Calculated properties

monoclinic HfO₂ (P2₁/c, No. 14), Be-on-Hf substitution, spin magnetic moments of 0 and 1 μB in charge states 0 and -1, respectively, metastable in charge state 0 | DD-r2SCAN (remark: it has rearranged away from the named sites; the same atoms are lower as another defect; one charge is never the lowest (negative U)) | mass-weighted displacement ΔQ between the charge states (0/-1) 5.15 amu^½ Å | largest displacement of an atom between the charge states (0/-1) 0.50 Å